{"compound": "a free-standing (110) film of 6 cation layers cut from rutile (P42/mnm) TiO2", "system": "2×1 cell, bare, doped with 1 Al for Ti and 1 interstitial H per 38 Å² cell, dopants in the middle layers", "method": "r2SCAN+rVV10", "remark": "not checked against measurements", "ECN_av(Al)": 5.9, "average length of the bonds formed by aluminum [Å]": 1.912, "average Bader charge on the aluminum atoms [e]": 2.53, "shortest d(Al–H) [Å]": 2.32, "average change in bond vectors far from the dopants [Å]": 0.02}